Computed values

PBEsol on r²SCAN+rVV10 geometries predicts that an anatase TiO2 supercell of 16 formula units with 2 Al and 1 Mo substituting for Ti (lowest-energy config. found, stress = 0, SG P-4m2, ideal anatase axes, a ≤ b) (remark: this method missed its lab check) has an ion-clamped dielectric constant in the a direction of 6.42, a bb component of the electronic dielectric tensor of 6.42 and an optical dielectric constant along the c axis of 5.99.
DFT-HSE06 predicts that an Al-on-Ga substitution neighboring a native O interstitial in monoclinic InGaZnO4 (indium gallium zinc oxide) (space group P2/m, No. 10) (Ga and Zn ordered in rows, charge +1, spin 1/2, about Cs symmetry, nucleus: O with 1 O at 1.31 Å, 1 Al at 1.95 Å and 1 In at 2.36 Å, part of the defect and with the most spin) (remark: the sign means little, as η is near 1) has a ¹⁷O quadrupole coupling constant of -13.1 MHz and an EFG asymmetry parameter η of 0.91.
B2GP-PLYP-D3(BJ)//ωB97X-D3(BJ) gives the gas-phase dissociative ionization e⁻ + ZrCl3(OCH2CF3) → ZrCl2(OCH2CF3)⁺ (rearranged) + Cl + 2 e⁻ (remark: not checked against measurements) a thermochemical threshold at 0 K of 11.84 eV.
r²SCAN on r²SCAN+rVV10 geometries predicts that a C atom (in C8H13HfO; bonded to 3 C and Hf) of the adsorbed product of the step O-H* + Hf(MeCp)2Me(OMe) → O-Hf(MeCp)Me(OMe)* + MeCpH on (101) surface of α-cristobalite SiO2 with a single-silanol density of 4.9 nm⁻² (0.61 nm⁻² coverage) (remark: the product may have lower forms) has a Bader atomic charge q(C) in the electronic ground state of -0.13 e, a Bader charge of C with the core hole (hole charge included) of -1.27 e and a Bader electrons gained by the adsorbate upon core-hole creation (overestimates the charge transfer) of 0.10.